DFT results

With r²SCAN molecular dynamics, we obtain for the recoil ejection of O from the surface of unterminated wurtzite-phase ZnO(10-10) (cell 1.34 nm², 0 K, highest O in the slab (3 O-Zn bonds to the surface) recoiling with 7.89 eV at 25° from the outward normal, azimuth random and open, single trajectory) an outward z-displacement of O at time 6.59 fs of 0.57 Å, an outward z-displacement of O at time 12.87 fs of 1.05 Å, an outward z-displacement of O at time 20.38 fs of 1.51 Å, an outward z-displacement of O at time 32.36 fs of 2.06 Å, an outward z-displacement of O at time 46.27 fs of 2.54 Å and an outward z-displacement of O at time 64.04 fs of 3.01 Å.